Simulation summary

Task: estimate the MS2 result for LiHgSBr [P3m1].
Answer: calculated smallest direct gap 0.692 eV

Task: estimate the AM05 result for γ-cuprous bromide (under 1.5 GPa pressure).
Answer: calculated smallest direct gap 0.522 eV
Experimentally, CuBr (zincblende, F-43m) at ambient pressure has a band gap of 3.1 eV.